DFT results

Crystal & Space group & System & Method & Remark & me* [m₀] \\
\hline
monoclinic BiSbSeTe₂ & Pm, monoclinic & free-standing 2D crystal, layer count 1 & r2SCAN+D3(BJ) & - & 0.13 \\
orthorhombic InGaAlAs₃ & Imm2, orthorhombic & - & DFT-PBE & doubtful: the gap is so narrow that the bands may be inverted & 0.02 \\